cubic scandium(III) oxide (space group Ia-3), F<sub>O</sub>-V<sub>O</sub> pair, charge +1 | r2SCAN (remark: leaves out electrons in basins with no nucleus) | q<sub>Bader</sub>(Sc) for one atom 1.3 Å from the defect center: 1.79 e | q<sub>Bader</sub>(O) for one atom 2.0 Å from the defect center: -1.41 e | Sc Bader charge Q<sub>B</sub> (single atom, 2.9 Å from defect centre, 3rd highest value among 3 types there): 1.86 e | q<sub>Bader</sub>(Sc) for one atom at 2.9 Å from the defect center (2nd highest in value of 3 site types there): 1.92 e | Bader charge of Sc (mean over 2 atoms 2.9 Å from the defect's centre, the highest in value of 3 sorts there): 2.06 e | q<sub>Bader</sub>(O) for one atom 3.1 Å from the defect center: -1.38 e